Computed values

Task: estimate the HSE06 result for carbon replacing oxygen in α-quartz SiO$_2$ (P3$_2$21, No. 154) (charge 0, spin 1, about C1 symmetry, nucleus: O with 2 Si at 1.61 to 1.62 Å, 2.79 Å from the atom with the most spin).
Answer: ¹⁷O A-tensor eigenvalue of smallest magnitude -0.33 MHz, ¹⁷O HFC principal value A$_{ii}$ (second largest in magnitude) 0.67 MHz, oxygen-17 hyperfine interaction tensor eigenvalue farthest from zero -6.36 MHz and A$_{iso}$^core(¹⁷O) 1.94 MHz

Task: estimate the HSE06 result for silicon replacing hafnium in monoclinic HfO$_2$ (P2$_1$/c, No. 14) (charge -1, spin 1/2, about C1 symmetry, nucleus: O with 3 Hf at 2.07 to 2.15 Å, 2.66 Å from the atom with the most spin).
Answer: ¹⁷O A-tensor eigenvalue of smallest magnitude -22.8 MHz, ¹⁷O HFC principal value A$_{ii}$ (second largest in magnitude) -22.9 MHz, oxygen-17 hyperfine interaction tensor eigenvalue farthest from zero -34.8 MHz and A$_{iso}$^core(¹⁷O) 2.58 MHz

Q: What does HSE06 give for La on Al's site in alpha-Al2O3 (R-3c) (charge +1, spin 1/2, about C1 symmetry, nucleus: O with 4 Al at 1.88 to 2.22 Å and 1 O at 2.08 Å, with the most spin)?
A: The ¹⁷O A-tensor eigenvalue of smallest magnitude is 22.9 MHz, the ¹⁷O HFC principal value A$_{ii}$ (second largest in magnitude) is 23.1 MHz, the oxygen-17 hyperfine interaction tensor eigenvalue farthest from zero is -227 MHz and the A$_{iso}$^core(¹⁷O) is 70.3 MHz.